Task: estimate the ωB97M-V/C-PCM//B3LYP-D4 result for the aqueous cleavage of the Ti-O bond of Ti(OH)2F-OTi(OH)3 (a cluster model of TiO2) by HF (3 further explicit waters, etchant at 1 mol/L, a path on which the metal first binds the new group) (remark: this method missed its lab check; includes the metal's uptake of water; the metal may hold too few waters; forms with a further bridge, which can be much lower, were left out).
Answer: free energy of the pre-reaction complex with respect to the isolated reactants at 25 °C 2.5 kJ mol⁻¹, ΔG at 25 °C from the separated reactants to the first transition state (Ti–F bond formation with hydrogen transfer) 8.9 kJ mol⁻¹, G(first intermediate) − G(separated reactants) at 25 °C (intermediate with the bond intact and a new non-water group on the metal) -35.0 kJ mol⁻¹, Gibbs free energy change from the isolated reactants to the second transition state (hydrogen transfer) at 25 °C 0.2 kJ mol⁻¹, Gibbs free energy of the second intermediate (bond intact, new non-water ligand on the metal) relative to the separated reactants at 25 °C -7.7 kJ mol⁻¹ and Gibbs free energy of TS3 (Ti-O bond cleavage) relative to the separated reactants at 25 °C 8.1 kJ mol⁻¹

Q: What does HSE06 on r²SCAN geometries give for an O atom (bonded to 2 In and 1 Ga; 3.96 Å from the defect) at an O vacancy (charge 0; the missing O was bonded to 2 In and 2 Zn; nearest metals In at 1.6 Å, In at 1.9 Å, Zn at 2.4 Å, Zn at 3.1 Å and Ga at 3.6 Å) in reduced-density amorphous InGaZnO4 (ρ = 5.53 g cm⁻³) (remark: such values missed their lab check; a learned potential made the glass)?
A: The ¹⁷O quadrupole coupling C_Q (eQV_zz/h) is 6.32 MHz.